First-principles data

Q: What does r2SCAN give for Sc4RhPd2Zn (space group R-3m)?
A: The 3d-projected local density of states at the Fermi level per eV per scandium atom is 0.57, the 4d-projected local density of states at the Fermi level per eV per rhodium atom is 0.25, the 4d-projected local density of states at the Fermi level per eV per palladium atom is 0.23 and the 3d-projected local density of states at the Fermi level per eV per zinc atom is 0.009.

Q: What does r2SCAN give for Pt4GaSi (space group P4/mmm)?
A: The 5d-projected local density of states at the Fermi level per eV per platinum atom is 0.085, the 4s-projected local density of states at the Fermi level per eV per gallium atom is 0.029, the 4p-projected local density of states at the Fermi level per eV per gallium atom is 0.11 and the 3p-projected local density of states at the Fermi level per eV per silicon atom is 0.16.